Simulation summary

DFT (r2SCAN) gives rhodium indium tin sulfide (Rh3InSnS2) in R-3m, no. 166 a states at Fermi level with spin-orbit coupling of 0.18 per eV per atom.
r2SCAN+U+rVV10 predicts that lithium thallium vanadium chloride (LiTl2VCl6) in C2/m, no. 12 has an electron density of states mass of 8.0 m_e, an effective density of conduction states at 300 K of 5.6e+20 per cm³, a distance to the next conduction band of its spin of 1.17 eV, a hole mass of 5.4 m_e, a hole density of states mass of 8.7 m_e and an effective density of valence states at 300 K of 6.4e+20 per cm³.
DFT (r2SCAN) gives intermetallic TiV4Mo5 in P4/mmm, no. 123 a states at the Fermi level per eV per atom of its element (Ti 3d) of 1.06, a states at the Fermi level per eV per atom of its element (V 3d) of 0.75 and a states at the Fermi level per eV per atom of its element (Mo 4d) of 0.69.
DFT (r2SCAN) gives intermetallic MgPtAuIn in F-43m, no. 216 a mean Bader charge (Mg) of 1.64 e, a mean Bader charge (Pt) of -1.39 e, a mean Bader charge (Au) of -1.01 e and a mean Bader charge (In) of 0.76 e.
DFT (r2SCAN) predicts that Cu2ZrTeSe2 in C2/m has a nearest neighbours (Cu–Se) of 2.40 Å, a nearest neighbours (Cu–Te) of 2.55 Å and a nearest neighbours (Zr–Se) of 2.66 Å.
r2SCAN+rVV10 gives barium hafnium selenide (BaHfSe3) in C2/c, no. 15 an electron density of states mass of 0.19 m_e, an effective density of conduction states at 300 K of 2e+18 per cm³, a distance to the next conduction band of 1.57 eV, a hole mass of 0.57 m_e, a hole density of states mass of 1.0 m_e and an effective density of valence states at 300 K of 2.6e+19 per cm³.
r2SCAN+rVV10 predicts that cesium copper manganese telluride (CsCu2Mn3Te6) in C2/m, no. 12 has an electrons per atom (filled shells, Te 5s) of 1.9, a band centre from the Fermi level (filled shells, Te 5s) of -11.45 eV, an electrons per atom (filled shells, Te 5p) of 4.7 and a band centre from the Fermi level (filled shells, Te 5p) of -2.96 eV.
DFT (r2SCAN) gives intermetallic ZrPd15Sn4 in P4/mmm, no. 123 a mean Bader charge (Zr) of 1.83 e, a mean Bader charge (Pd) of -0.35 e and a mean Bader charge (Sn) of 0.86 e.